Computed values

Formula, Symmetry, Method, Remark, Result
LiSrVS4, I-4, r2SCAN+rVV10, -, V/N 23.1 Å^3/atom
"CuBr, doped with 10^19.25 cm⁻³ Li, grown at 250 °C with anion share 0.6", -, VASP (PBEsol with hybrid band edges), -, log₁₀ of the hole density in cm⁻³ 15.33; acceptor binding energy 0.238 eV; log₁₀(compensating charge density/cm⁻³) 19.56; dopant chemical potential relative to saturation -0.286 eV
antimony in silver at −1 GPa and 390 °C, -, PBEsol energies in the five-frequency model, positive pressure is hydrostatic tension, overall activation energy for diffusion of solute atoms 1.67 eV
C–Ge center in Ga30In6N36, -, "HSE06 configuration-coordinate curves (equal parabolas), with PBE+U band edges corrected to HSE06", -, barrier to non-radiative hole capture 0.00864 eV
PdB, P6_3/mmc, GGA-PBE, -, V/N 10.9 Å^3/atom
Pt2CuGa, P4/mmm, r²SCAN, -, magnetization M 0.00 μB per atom
CaAcAgSi2 (0 1 0), Cmcm, r²SCAN, -, electron work function 2.15 eV
"structure no. 047710 of silicon in the +1 charge state, with addition of 1 boron and 2 zinc and removal of 1 silicon atom(s)", -, r²SCAN, -, energy relative to the starting structure -0.53 eV
Cu2O doped to 10^15 cm⁻³ with sodium and grown at 675 °C with the anion chemical potential a fraction 0.95 of the way from the anion-poor to the anion-rich limit, -, VASP (PBEsol with hybrid band edges), -, log₁₀(compensating charge density/cm⁻³) 18.49
ZrSeS, C2/m, r2SCAN+rVV10, -, V/N 29.8 Å^3/atom
ZnTe doped to 10^16.5 cm⁻³ with phosphorus and grown at 700 °C with the anion chemical potential a fraction 0.6 of the way from the anion-poor to the anion-rich limit, -, VASP (PBEsol with hybrid band edges), -, log₁₀ of the hole density in cm⁻³ 16.60; acceptor binding energy 0.0447 eV; dopant chemical potential relative to saturation -0.636 eV
Na3VO4, Pmn2_1, HSE, -, calculated E_gap 5.75 eV